First-principles data

## In4Se3S [Pm, monoclinic], two-dimensional (2D) nanosheet, 1-layer
HISS results
calculated bandgap: 2.75 eV